First-principles data

wurtzite AlN with Ca on 12.5% of the cation sites and Hf on 12.5% of the cation sites, stress-free, one quasi-random Al36Ca6Hf6N48 cell, single domain; DFT (LDA) (remark: not checked against measurements); C11: 297 GPa; C12: 144 GPa; C13: 124 GPa; C33: 229 GPa; C44: 91 GPa